First-principles data

r2SCAN gives Ca4PSbO (I4mm) a calculated density of 3.251 g/cm^3, an average distance from each atom to its closest neighbor of 2.594 angstrom, a unit-cell edge length a of 4.578 angstrom, a lattice parameter c of 16.04 angstrom and an average nearest-neighbor distance at the 9-coordinate Sb site of 3.284 angstrom.

Experiment gives LiIO3 (P63) a highest zone-centre phonon of 848 cm⁻¹ (single crystal, E1 polar mode, Raman). PBEsol predicts that α-lithium iodate (remark: without LO-TO splitting) has a highest phonon wavenumber at q = 0 (without LO–TO splitting) of 777 cm-1.

LDA gives Na2Se5 (C2/m) (remark: doubtful: it includes the strain energy of another functional's geometry) a formation energy from the elements of -0.46 eV per atom.

r2SCAN+D3(BJ) predicts that SeOCl2 (P21/m) (remark: doubtful) has a unit-cell edge length a of 4.234 angstrom.

MACE-MPA-0 (machine-learned potential) gives PbHg4Se4Te (I-4m2) a volume of 34.2 Å3/atom.

PBEsol gives chalcopyrite silver indium telluride ((100)-plane biaxial strain: -1.6%) a wavenumber of the lowest-lying optical phonon at the Brillouin zone centre (negative if imaginary) of 28.37 cm-1.

r2SCAN predicts that CaLaNi2Si4 (Amm2) has a volume of 17.4 Å3/atom.

DD-RSH-CAM predicts that La4Y2O9 (P-3m1) has a computed E_gap of 6.59 eV.

BLYP predicts that Mg6LaZr (P4/mmm) has a volume of 24.7 Å3/atom.

r2SCAN+rVV10 predicts that Sr2CrNbO6 (C2/m) (uniaxial [010] strain of +2%) (remark: not the ground state) has a largest on-site spin moment of 2.486 Bohr magnetons.

LDA predicts that ScSO (Cmce) (remark: doubtful: it includes the strain energy of another functional's geometry) has a formation energy from the elements of -2.76 eV per atom.

r2SCAN predicts that La2HfZrO7 (Cm) (at 10 GPa) has a wavenumber of the lowest-lying optical phonon at the Brillouin zone centre (negative if imaginary) of 103.3 cm-1, a mean clamped-ion dielectric constant of 4.836 and a directionally averaged long-wavelength refractive index of 2.199.